First-principles data

Compound  Space group  System  Method  Remark  Formation energy per atom [eV per atom]
GaHgTe$_{2}$  I4/mcm  -  HSE06  doubtful: it includes the strain energy of another functional's geometry  -0.16
Be$_{2}$Hg$_{3}$Te$_{5}$  R$\bar{3}$m  -  PET-OMAD-S (machine-learned potential)  -  0.00
Mg3HgZn2S6  P1  P1 order with 50% unlike pairs  PET-MAD-S 1.6 (machine-learned potential)  -  -1.20
AlGa$_{2}$Ni$_{4}$Gd  R$\bar{3}$m  -  SevenNet-0 (machine-learned potential)  -  -0.52
rutile-type tantalum dioxide  -  -  SevenNet-l3i5 (machine-learned potential)  -  -2.57
Co$_{2}$PdGe$_{2}$  P4/mbm  -  PBEsol  -  -0.28
Al$_{5}$Cu$_{2}$Ag$_{2}$Co  Cm  -  r2SCAN  -  -0.15
C10H12N2  P-1  -  rVV10  -  -0.14
hexagonal Pd$_{2}$Ge  P$\bar{6}$2m  -  MACE-MPA-0 (machine-learned potential)  -  -0.54
MgCdHg2Se4  I-42m  -  r2SCAN  -  -0.67
ScAuSn  Pnma  -  PET-MAD-S 1.6 (machine-learned potential)  -  -0.66
CdZnMg$_{4}$O$_{6}$  C2  -  LDA  doubtful: it includes the strain energy of another functional's geometry  -2.46
Ti8NiZn3  P4/mmm  -  MS1  doubtful: it includes the strain energy of another functional's geometry  -0.23
ZnRu$_{3}$Si$_{2}$  P4/mmm  -  PET-OMat-S (machine-learned potential)  -  -0.45
PbRb$_{2}$Br$_{4}$  C2/m  -  HSE06  doubtful: it relaxed to a cell whose proportions differ from the given one's by over 8%  -1.56
Na2InNiF8  P2/m  -  rev-vdW-DF2  -  -2.39